First-principles data

Within r2SCAN meta-GGA, the hcp Ru (20-21)[1-210] symmetrical tilt grain boundary containing Si (1.39 solute atoms/nm²) (remark: this method missed its lab check) is found to have a solute segregation energy from its most stable site in bulk Ru to the most favourable segregation site (negative for exothermic segregation) of -0.66 eV.